| compound | space group | theory | density [g/cm3] |
|---|---|---|---|
| Li3YBi2Se2S4 | P-3m1, no. 164 | r2SCAN+D4 | 5.19 |